Ta at the Σ5 (310)[001] symmetric tilt grain boundary in fcc Rh, one solute atom per 0.91 nm²
functional: DFT (r2SCAN)
remark: not checked against measurements
surface binding energy of the solute relative to a substitutional site in bulk Rh, negative for binding, at the most stable site on either fracture surface: -0.38 eV